Simulation summary

PbSi4O9 (space group C2) by optB88-vdW → calculated VBM–CBM gap 3.34 eV
Ga2Se2Te (space group I41md, no. 109), biaxial ε∥ = -0.75%, (001) plane by evGW0@r2SCAN → calculated VBM–CBM gap 3.11 eV